DFT results

compound; theory; shortest nearest-neighbour distance across the interface [angstrom]; interface dipole [eV]
P63/mmc C(0001) on R-3m Ba3P2O8(0001); r²SCAN+rVV10; 3.18; 0.0167
cubic TiC (100)/cubic Ge (100) interface; r²SCAN+rVV10; 1.99; 0.243
cubic LaMg2 (110)/tetragonal CdSnAs2 (110) interface; r²SCAN+rVV10; 2.59; -1.03
Cmcm Hf3AlN(001) on P63mc ZnS(10-10) [4H polytype]; r²SCAN+rVV10; 2.12; -0.426